Formula & Symmetry & Case & Functional & Result \\
\hline
B2NP & R3m & +2% biaxial strain in the (0001) plane, other dimensions held & PBE & mean nearest-neighbour distance 1.711 Å; shortest center-to-vertex distance in the N coordination polyhedron 1.589 Å; maximum distance from N to its first-shell neighbors 1.788 Å \\
ordered Cd$_{0.5}$Zn$_{0.5}$Sc$_{2}$O$_{4}$ & F-43m, #216 & +4.5% shear strain between [110] and [001] & r2SCAN & mean nearest-neighbour distance 2.082 Å; shortest center-to-vertex distance in the O coordination polyhedron 2.030 Å; maximum distance from O to its first-shell neighbors 2.170 Å \\
GaIn$_{2}$N$_{3}$ & P3m1, #156 & +4.5% shear strain between [1-100] and [0001] & LDA & mean nearest-neighbour distance 2.025 Å; shortest center-to-vertex distance in the In coordination polyhedron 2.097 Å; maximum distance from In to its first-shell neighbors 2.158 Å \\
Si$_{2}$CGe & R3m, #160 & +1.5% uniaxial strain along [11-20], other dimensions held & PBE & mean nearest-neighbour distance 2.047 Å; shortest center-to-vertex distance in the C coordination polyhedron 1.919 Å; maximum distance from C to its first-shell neighbors 2.085 Å \\
Y3ScRh4 & Im-3m & on the lattice of Y3ScCu4 & PBE & mean nearest-neighbour distance 2.971 Å; mean Rh-site bond distance (CN = 8) 2.971 Å \\
WTaS$_{4}$ & - & two-dimensional structure, -3% biaxial strain in its plane & PBE & mean nearest-neighbour distance 2.419 Å; thickness excluding van der Waals radii 3.210 Å; shortest center-to-vertex distance in the Ta coordination polyhedron 2.438 Å; maximum distance from Ta to its first-shell neighbors 2.456 Å \\
CdSiSeTe$_{2}$ & R3m, #160 & -3.6% biaxial strain in the (0001) plane, other dimensions held & rVV10 & mean nearest-neighbour distance 2.775 Å; shortest center-to-vertex distance in the Se coordination polyhedron 2.694 Å; maximum distance from Se to its first-shell neighbors 2.889 Å \\
Mn2ReCSn & P4/mmm & +1% biaxial strain in the (001) plane, other dimensions held & PBEsol & mean nearest-neighbour distance 2.147 Å; shortest center-to-vertex distance in the Mn coordination polyhedron 1.969 Å; maximum distance from Mn to its first-shell neighbors 1.969 Å \\
Bi$_{5}$AsSe$_{3}$Te$_{3}$ & P3m1, #156 & +3% biaxial strain in the (0001) plane, other dimensions held & PBE+D3(BJ) & mean nearest-neighbour distance 3.000 Å; shortest center-to-vertex distance in the Se coordination polyhedron 2.808 Å; maximum distance from Se to its first-shell neighbors 3.136 Å \\
WNbS$_{4}$ & - & two-dimensional structure, +1% biaxial strain in its plane & PBE & mean nearest-neighbour distance 2.438 Å; thickness excluding van der Waals radii 3.120 Å; shortest center-to-vertex distance in the Nb coordination polyhedron 2.467 Å; maximum distance from Nb to its first-shell neighbors 2.497 Å \\
zinc-blende NiN & - & - & PBEsol & mean nearest-neighbour distance 1.847 Å; lattice parameter along the a axis 4.265 Å; mean Ni-site bond distance (CN = 4) 1.847 Å \\
ZrNb3C2N2 & Pm & on the lattice of TaNb3C2N2 & r2SCAN & mean nearest-neighbour distance 2.210 Å; mean Zr-site bond distance (CN = 6) 2.290 Å \\
Y$_{2}$O$_{3}$ & P6/mmm, #191 & on the lattice of La2O3 & PBE & mean nearest-neighbour distance 2.465 Å; mean Y-site bond distance (CN = 6) 2.465 Å \\
SnCdPtCa & Amm2, #38 & +3% biaxial strain in the (010) plane, other dimensions held & PBEsol & mean nearest-neighbour distance 2.844 Å; shortest center-to-vertex distance in the Sn coordination polyhedron 2.744 Å; maximum distance from Sn to its first-shell neighbors 3.572 Å \\
Ga7PAs6 & R3 & on the lattice of In7PAs6 & r2SCAN & mean nearest-neighbour distance 2.607 Å; mean Ga-site bond distance (CN = 4) 2.632 Å \\
InAlN2 & P3m1 & -3% biaxial strain in the (0001) plane, other dimensions held & PBE & mean nearest-neighbour distance 1.963 Å; shortest center-to-vertex distance in the Al coordination polyhedron 1.855 Å; maximum distance from Al to its first-shell neighbors 1.957 Å \\